HSE06 on r2SCAN geometries predicts that an O atom (bonded to 4 Zn; 3.18 Å from the defect) at interstitial H (charge +1; as a hydroxyl; nearest metals Zn at 2.3 Å, Zn at 2.5 Å, Zn at 2.5 Å, Zn at 2.6 Å and Zn at 2.7 Å) in amorphous ternary oxide containing gallium and zinc in a mole ratio of 1 to 5 (remark: such values missed their lab check; a learned potential made the glass) has a quadrupole coupling C_Q of ¹⁷O of 2.31 MHz.

LAK on r2SCAN geometries gives an O atom (bonded to 1 In, 1 Ga and 1 Zn at 1.84 to 2.09 Å) in amorphous In-Ga-Zn oxide (In:Ga:Zn = 2:3:1) (defect-free, quenched sample 8) (remark: such values missed their lab check; a learned potential made the glass) a quadrupole coupling C_Q of ¹⁷O of 4.63 MHz.

LAK on r2SCAN geometries predicts that an O atom (bonded to 2 In and 2 Zn; 3.12 Å from the defect) at an O vacancy holding one H (charge +1; as H on metal; the missing O was bonded to 2 In and 1 Zn; nearest metals Zn at 2.0 Å, In at 2.1 Å, In at 2.5 Å, Zn at 2.8 Å and Zn at 3.2 Å) in amorphous ternary oxide containing indium and zinc in a mole ratio of 1 to 5 (remark: such values missed their lab check; a learned potential made the glass) has a quadrupole coupling C_Q of ¹⁷O of -2.31 MHz.

r2SCAN predicts that an O atom (bonded to 3 In and 1 Zn; 2.98 Å from the defect) at an O vacancy with one H 3.3 Å away (charge -1; as H on metal; the missing O was bonded to 2 In and 2 Zn; the metals nearest to the vacant site are In at 1.6 Å, Zn at 1.8 Å, Zn at 2.0 Å, Zn at 2.3 Å and Zn at 3.6 Å) in amorphous multicomponent oxide with In, Ga and Zn cations in a mole ratio of 5:1:6 (remark: such values missed their lab check; a learned potential made the glass; it may ionize in a larger cell; metals trap two of the electrons, and in HSE06 such forms are almost never as stable as charge +1) has a quadrupole coupling C_Q of ¹⁷O of 2.58 MHz and a field-gradient asymmetry η of 0.20.

LAK on r2SCAN geometries predicts that an O atom (bonded to 3 In and 1 Zn at 2.02 to 2.25 Å) in amorphous multicomponent oxide with In, Ga and Zn cations in a mole ratio of 3:1:1 (pristine structure from quench run 7) (remark: such values missed their lab check; a learned potential made the glass) has a quadrupole coupling C_Q of ¹⁷O of 2.48 MHz.

r2SCAN gives an O atom (bonded to 1 In and 3 Zn; 2.91 Å from the defect) at an O vacancy with one H 4.2 Å away (charge -1; as H on metal; the missing O was bonded to 4 Zn; the metals nearest to the vacant site are Zn at 1.5 Å, Zn at 1.7 Å, In at 2.1 Å, Zn at 2.7 Å and Zn at 3.3 Å) in amorphous multicomponent oxide with In, Ga and Zn cations in a mole ratio of 1:1:4 (remark: such values missed their lab check; a learned potential made the glass; it may ionize in a larger cell; metals trap two of the electrons, and in HSE06 such forms are almost never as stable as charge +1; the sign means little, as η is near 1) a quadrupole coupling C_Q of ¹⁷O of 2.82 MHz and a field-gradient asymmetry η of 0.99.

HSE06 on r2SCAN geometries predicts that an O atom (bonded to 3 Ga; 3.91 Å from the defect) at interstitial H (charge -1; as H on metal; nearest metals Ga at 1.5 Å, In at 2.5 Å, Ga at 2.8 Å, Ga at 2.9 Å and Ga at 3.2 Å) in amorphous In-Ga oxide (In:Ga = 1:5) (remark: such values missed their lab check; a learned potential made the glass; usually not the lowest form at this charge) has a quadrupole coupling C_Q of ¹⁷O of 6.71 MHz.

r2SCAN with semicore states gives an O atom (bonded to 3 In and 1 Zn at 1.93 to 2.20 Å) in amorphous ternary oxide containing indium and zinc in a mole ratio of 2 to 1 (pristine structure from quench run 5) (remark: such values missed their lab check; a learned potential made the glass) a quadrupole coupling C_Q of ¹⁷O of 0.82 MHz.

r2SCAN with semicore states predicts that an O atom (bonded to 2 In and 1 Zn at 1.92 to 2.13 Å) in amorphous ternary oxide containing indium and zinc in a mole ratio of 1 to 1 (pristine structure from quench run 7) (remark: such values missed their lab check; a learned potential made the glass) has a quadrupole coupling C_Q of ¹⁷O of 5.26 MHz.

r2SCAN predicts that an O atom (bonded to 3 Ga; 3.23 Å from the defect) at interstitial H (charge -1; as H on metal; nearest metals Ga at 1.7 Å, Ga at 1.8 Å, Ga at 2.8 Å, Ga at 3.0 Å and Ga at 3.6 Å) in amorphous ternary oxide containing gallium and zinc in a mole ratio of 5 to 1 (remark: such values missed their lab check; a learned potential made the glass; usually not the lowest form at this charge; includes a lasting rearrangement of the glass) has a quadrupole coupling C_Q of ¹⁷O of 4.84 MHz and a field-gradient asymmetry η of 0.47.

HSE06 on r2SCAN geometries predicts that an O atom (bonded to 3 In and 1 Ga; 3.87 Å from the defect) at interstitial H (charge -1; as H on metal; nearest metals In at 1.8 Å, In at 1.8 Å, Ga at 3.0 Å, Ga at 3.1 Å and In at 3.3 Å) in amorphous ternary oxide containing indium and gallium in a mole ratio of 2 to 1 (remark: such values missed their lab check; a learned potential made the glass; usually not the lowest form at this charge) has a quadrupole coupling C_Q of ¹⁷O of -1.59 MHz.

HSE06 on r2SCAN geometries predicts that an O atom (bonded to 2 In and 2 Zn; 3.34 Å from the defect) at an O vacancy with one H 4.3 Å away (charge +1; as H on metal; the missing O was bonded to 3 Ga and 1 Zn; the metals nearest to the vacant site are Ga at 2.1 Å, Zn at 2.2 Å, Ga at 2.4 Å, Ga at 2.5 Å and Ga at 3.1 Å) in low-density amorphous InGaZnO4 (5.53 g/cm³) (remark: such values missed their lab check; a learned potential made the glass; the structure isn't a minimum in HSE06) has a quadrupole coupling C_Q of ¹⁷O of 2.61 MHz.

HSE06 on r2SCAN geometries predicts that an O atom (bonded to 2 Ga and 2 Zn; to 1 Ga and 2 Zn without the defect; 3.59 Å from the defect) at an O vacancy holding one H (charge -1; as H on metal; the missing O was bonded to 4 Zn; nearest metals Zn at 1.6 Å, Zn at 1.8 Å, Zn at 1.8 Å, Zn at 2.3 Å and Zn at 3.1 Å) in amorphous multicomponent oxide with In, Ga and Zn cations in a mole ratio of 1:3:6 (remark: such values missed their lab check; a learned potential made the glass; metals trap two of the electrons, and in HSE06 such forms are almost never as stable as charge +1) has a quadrupole coupling C_Q of ¹⁷O of -2.56 MHz.

r2SCAN gives an O atom (bonded to 1 In and 3 Zn; 3.51 Å from the defect) at interstitial H (charge +1; as a hydroxyl; nearest metals Zn at 2.4 Å, In at 2.5 Å, Zn at 2.7 Å, In at 2.8 Å and Ga at 2.8 Å) in amorphous In-Ga-Zn oxide (In:Ga:Zn = 3:1:2) (remark: such values missed their lab check; a learned potential made the glass) a quadrupole coupling C_Q of ¹⁷O of 2.54 MHz and a field-gradient asymmetry η of 0.88.

LAK on r2SCAN geometries predicts that an O atom (bonded to 2 In and 2 Zn; 3.60 Å from the defect) at interstitial H (charge -1; as a hydroxyl; nearest metals Zn at 2.5 Å, Zn at 2.6 Å, In at 2.7 Å, In at 2.7 Å and In at 2.8 Å) in amorphous ternary oxide containing indium and zinc in a mole ratio of 5 to 1 (remark: such values missed their lab check; a learned potential made the glass; it may ionize in a larger cell; metals trap two of the electrons, and in HSE06 such forms are almost never as stable as charge +1) has a quadrupole coupling C_Q of ¹⁷O of -2.34 MHz.

LAK on r2SCAN geometries gives an O atom (bonded to 4 Zn; 3.91 Å from the defect) at interstitial H (charge +1; as a hydroxyl; nearest metals Zn at 2.3 Å, Zn at 2.4 Å, Zn at 2.5 Å, Zn at 2.8 Å and In at 3.3 Å) in amorphous ternary oxide containing indium and zinc in a mole ratio of 1 to 3 (remark: such values missed their lab check; a learned potential made the glass; includes a lasting rearrangement of the glass) a quadrupole coupling C_Q of ¹⁷O of 2.39 MHz.